Crystal, Space group, System, Theory, Remark, "Transverse orbital magnetoresistance Δρ/ρ (averaged over three axes, with field times mean free path at 100 T nm) [%]", "Transverse orbital magnetoresistance Δρ/ρ (averaged over three axes, with field times mean free path at 1000 T nm) [%]", "Longitudinal orbital magnetoresistance Δρ/ρ (averaged over three axes, with field times mean free path at 100 T nm) [%]", "Longitudinal orbital magnetoresistance Δρ/ρ (averaged over three axes, with field times mean free path at 1000 T nm) [%]"
TaMoN, P4/nmm, at the r2SCAN equilibrium geometry, r²SCAN + spin-orbit coupling + Boltzmann transport with a constant mean free path, not checked against measurements; the lattice has imaginary phonons at 295 K in one or more functionals, 0.75, 30, 0.18, 4.1
Pt3Bi2S2, I2_13, at the r2SCAN equilibrium geometry, HSE06 + Boltzmann transport with a constant mean free path, not checked against measurements, 1.3, 50, 0.69, 24
HfCuGe2, P4/nmm, at the r2SCAN equilibrium geometry, r²SCAN + Boltzmann transport with a constant mean free path, not checked against measurements, 2.0, 56, 1.3, 30
fluorite-type lanthanum dihydride, Fm-3m, at the r2SCAN equilibrium geometry, LAK + Boltzmann transport with a constant mean free path, not checked against measurements, 0.11, 8.6, 0.033, 2.4
Mg5Ga2, Ibam, "r2SCAN structure, axes c < a < b", PBEsol + Boltzmann transport with a constant mean free path, not checked against measurements, 4.7, 77, 2.5, 29
B2 TiRu, -, at the r2SCAN equilibrium geometry, r²SCAN + spin-orbit coupling + Boltzmann transport with a constant mean free path, not checked against measurements, 0.48, 31, 0.018, 0.49
Hf6CoBi2, P-62m, at the r2SCAN equilibrium geometry, r²SCAN + Boltzmann transport with a constant mean free path, not checked against measurements, 0.69, 28, 0.44, 20
nickel digermanide, Cmce, "DFT structure at the r2SCAN level, a axis longest and c shortest", r²SCAN + Boltzmann transport with a constant mean free path, not checked against measurements, 2.3, 55, 0.87, 15
Sc5Re2C7, Cmmm, "at the r2SCAN equilibrium geometry, lattice constants ordered c < a < b", r²SCAN + spin-orbit coupling + Boltzmann transport with a constant mean free path, not checked against measurements, 1.6, 52, 0.80, 19
Ni3Sn4, C2/m, "r2SCAN structure, axes b < c < a", r²SCAN + spin-orbit coupling + Boltzmann transport with a constant mean free path, not checked against measurements, 1.4, 43, 0.72, 22
YNiB4, I4/mmm, r2SCAN structure, r²SCAN + Boltzmann transport with a constant mean free path, not checked against measurements, 2.3, 49, 1.0, 24
ZrCu, P21/m, "r2SCAN structure, axes a < b < c", LAK + Boltzmann transport with a constant mean free path, not checked against measurements; the lattice has imaginary phonons at 295 K in one or more functionals, 1.2, 33, 0.52, 11
Mo, Im-3m, r2SCAN structure, r²SCAN + Boltzmann transport with a constant mean free path, not checked against measurements, 0.68, 26, 0.056, 1.3
LuAuSi, P-6m2, at the r2SCAN equilibrium geometry, LAK + Boltzmann transport with a constant mean free path, not checked against measurements, 1.4, 77, 0.17, 3.2
LuNiP, P6_3/mmc, at the r2SCAN equilibrium geometry, LAK + Boltzmann transport with a constant mean free path, not checked against measurements, 0.39, 12, 0.11, 3.4
C15 LaPt2, Fd-3m, r2SCAN structure, PBEsol + Boltzmann transport with a constant mean free path, not checked against measurements, 1.8, 67, 0.62, 14
In2Bi, P6_3/mmc, at the r2SCAN equilibrium geometry, PBEsol + Boltzmann transport with a constant mean free path, "not checked against measurements; without dispersion, so weakly bound layers or chains may lie too far apart", 4.5, 81, 1.8, 26
Sc3Cu4Si4, Immm, "r²SCAN geometry, a < b < c setting", r²SCAN + Boltzmann transport with a constant mean free path, not checked against measurements, 1.2, 30, 0.37, 5.8
Rh5Si3, Pbam, "at the r2SCAN equilibrium geometry, lattice constants ordered c < a < b", LAK + Boltzmann transport with a constant mean free path, not checked against measurements, 2.8, 59, 1.2, 25
Hf2Ni3Si4, Cmce, r2SCAN-optimized geometry with lattice parameters a < c < b, r²SCAN + spin-orbit coupling + Boltzmann transport with a constant mean free path, not checked against measurements, 1.9, 50, 0.65, 14
B2 osmium monosilicide, -, at the r2SCAN equilibrium geometry, HSE06 + Boltzmann transport with a constant mean free path, not checked against measurements, 2.0, 39, 0.94, 12
Li2Si, R-3m, r2SCAN structure, r²SCAN + Boltzmann transport with a constant mean free path, not checked against measurements, 0.24, 18, 0.18, 12
LaPt4In, F-43m, r2SCAN structure, r²SCAN + Boltzmann transport with a constant mean free path, not checked against measurements, 1.0, 46, 0.68, 32
Hf2Be17, R-3m, at the r2SCAN equilibrium geometry, r²SCAN + Boltzmann transport with a constant mean free path, not checked against measurements, 3.2, 64, 1.8, 29